DFT results

Fe2PtNi in I4/mmm, Ru substituting for Fe, 1 in 16 by r²SCAN => substitution energy 0.72 eV
CdSiP2 in I-42d, Ta substituting for Cd, 1 in 10 by HSE => calculated largest energy gap near the Fermi level 0.844 eV, calculated highest occupied to lowest unoccupied eigenvalue gap 0.403 eV, M_tot per cell 1 μB, largest local magnetic moment (spin contribution) 0.452 μB; vs expt.: undoped CdSiP2 (chalcopyrite, I-42d): band gap = 2.3 eV
SnGa2Mn2 in P-3m1 by r²SCAN => magnetic moment 0.99 μB/atom
Pb3Sn5Ru in P-62m by r2SCAN+SOC (remark: doubtful: the cell and its end members may not have kept one structure) => energy relative to the composition-weighted average of RuSn8 and RuPb8 in their P-62m forms -5.964 meV/atom
Sc2In3GaN6 in Cm by mBEEF => calculated largest energy gap near the Fermi level 1.432 eV, calculated highest occupied to lowest unoccupied eigenvalue gap 1.432 eV
FeIr2Pd in R-3m, (11-20) surface, 5.4 Å film by r²SCAN => work function 4.95 eV
In4Al2N4SbP in Cm by MACE-MPA-0 (machine-learned potential) => shear sound speed (polycrystalline) 2.379 km s⁻¹, Debye temperature from elastic constants 304.0 K
Ga2CuRu(110) in P4/mmm, 4.4 Å thick layer by WC (remark: doubtful: it includes the strain energy of another functional's geometry) => γ_surf 1.51 J/m²